Computed values

We ran HSE06 on r2SCAN geometries on an O atom (bonded to 1 In, 1 Ga and 1 Zn; 2.14 Å from the defect) at interstitial H (charge +1; as a hydroxyl; nearest metals Ga at 2.4 Å, Zn at 2.5 Å, Ga at 2.7 Å, Ga at 3.4 Å and Zn at 3.5 Å) in amorphous InGaZnO4 of low density (5.24 g/cm³) (remark: such values missed their lab check; a learned potential made the glass) and found that its nuclear quadrupole coupling constant C_Q of ¹⁷O is 4.47 MHz.